Calculated properties

At the DFT-PBEsol level, SrAuGe2 (Cmcm) (+2% biaxial strain in (001), no Poisson relaxation) shows a DOS near E_F (about ±0.2 eV) of 0.388 states/eV per atom, an E_strain of 7.472 meV/atom and a mean in-plane normal stress in the tension-positive convention of 2.621 GPa.

At the DFT-r2SCAN level, Y3P2Bi (P-3m1) (under 2 GPa pressure) shows a DOS near E_F (about ±0.4 eV) of 0.209 states/eV per atom.

According to PET-MAD-S 1.6 (machine-learned potential), Ir7Zn (Fm-3m) has an arithmetic mean of the Voigt and Reuss shear moduli of 154.8 GPa, a Hill Young's modulus E_H of 390.1 GPa, an elastic stiffness coefficient c11 of 422.1 GPa, an elastic stiffness coefficient c12 of 196.0 GPa, an elastic stiffness coefficient c44 of 191.0 GPa and a Voigt-Reuss-Hill Poisson ratio ν_VRH of 0.260.

At the DFT-PBEsol level, BiGa2FeO6 (R3) (remark: not the ground state) shows an elastic stiffness coefficient c33 of 226.2 GPa, an elastic stiffness coefficient c44 of 57.63 GPa, a maximum site-projected spin moment of 3.873 μ_B, a Voigt-Reuss-Hill Poisson ratio ν_VRH of 0.327, a longitudinal wave speed c_L in a polycrystal of 5.766 km/s and a v_t (polycrystal) of 2.925 km/s.

According to PET-OMAD-S+D3(BJ) (machine-learned potential), SiBiSe3 (R-3) (remark: without LO-TO splitting) has a maximum zone-center phonon frequency (no LO-TO splitting) of 533 cm⁻¹.

According to DFT-r2SCAN, Ga2Al2SbAs3 (P3m1) has an E_f of -0.41 eV/atom.

According to r2SCAN+rVV10, Zr2Ta2C3 (C2/m) has a DOS near E_F (about ±0.2 eV) of 0.296 states/eV per atom.

At the DFT-PBEsol level, Li2LaYS4 (I-4m2) shows an elastic stiffness coefficient c33 of 55.14 GPa, an elastic stiffness coefficient c44 of 22.60 GPa, a Voigt-Reuss-Hill Poisson ratio ν_VRH of 0.275, a longitudinal wave speed c_L in a polycrystal of 5.028 km/s, a v_t (polycrystal) of 2.800 km/s and a Debye temperature derived from elastic moduli of 333.8 K.

According to DFT-r2SCAN, V3Cr5 (P4/mmm) (+1% isotropic strain within the (110) plane) (remark: doubtful) has an E_strain of 2.755 meV/atom.

At the WC level, BaMg5Ga2 (Immm) shows a DOS near E_F (about ±0.2 eV) of 0.406 states/eV per atom.

At the DFT-PBEsol level, MgSnBi2 (I-42d) (under 6 GPa pressure) shows a calculated VBM–CBM gap of 0.00 eV.

According to DFT-r2SCAN, ZrCrSb (Pnma) (+1.6% uniaxial strain along [010], other dimensions held) has a mean nearest-neighbor separation of 2.788 Å, a minimum first-shell distance around Cr of 2.710 Å and a distance from Cr to its farthest first-shell neighbor of 3.318 Å.

According to r2SCAN+rVV10, SrCaCo4O4 (I422) has a cell volume per atom of 15.2 A^3/atom.

At the MACE-MPA-0 (machine-learned potential) level, AgNa2AsS4 (Pmn2_1) (remark: without LO-TO splitting) shows a maximum zone-center phonon frequency (no LO-TO splitting) of 367 cm⁻¹.

At the MS0 level, HfS2 (hafnium disulfide) (R-3m) (in the unit cell of MoS2) shows a DOS near E_F (about ±0.2 eV) of 0.222 states/eV per atom and an avg. Fermi velocity v_F of 5.458 10⁵ m/s.

At the OFR2 level, Hf2Al2C3 (C2/m) shows an E_f of -0.50 eV/atom.